First-principles data

As measured, the (100) surface of Pt (Fm-3m) has a work function of 5.8 eV (single crystal, (100) face, hex reconstructed surface). According to LDA on rescaled PBEsol geometries, the (100) surface of Pt (Fm-3m, cubic) (assuming the surface does not reconstruct) (remark: not checked against measurements) has a work function of 6.0 eV.
According to r2SCAN, cleavage through a sheet of Ru on Ti sites in the (100) plane of TiN (Fm-3m) (2.79 Ru per nm² or 1 per 4 primitive cells of the plane, neutral cell, cut between atomic planes 2.12 Å apart, with Ti and N outermost on both sides, with Ru on the relaxed surface after cleaving) (remark: may depend on the slab's thickness) has a work function (of the face with Ru) of 3.2 eV.
According to r2SCAN, decohesion at a (0001) layer of copper atoms substituting for ruthenium in Ru (P6_3/mmc, hexagonal) (Γ_Cu = 7.9 nm⁻² (1 per 2 primitive 2D cells), cell charge q = 0, cut between atomic planes spaced by 2.13 Å, post-cleavage state with Cu on the geometry-optimized surface) (remark: r2SCAN probably overstates the clean faces' magnetism) has a work function (of the face with Cu) of 4.7 eV.
According to r2SCAN, decohesion at a (100) layer of tellurium atoms substituting for molybdenum in Mo (Im-3m, cubic) (Γ_Te = 2.52 nm⁻² (1 per 4 primitive 2D cells), cell charge q = 0, cut between atomic planes spaced by 1.58 Å, post-cleavage state with Te on the geometry-optimized surface) (remark: r2SCAN probably overstates the clean faces' magnetism) has a work function (of the face with Te) of 3.5 eV.